DFT results

- Pb2SnZn2Te5 (R3m): HSE06 hybrid DFT theoretical VBM–CBM gap 0.00 eV